| compound | theory | energy relative to the Cmc21 structure [meV/atom] |
|---|---|---|
| α-OSn | rev-vdW-DF2 | -118.6 |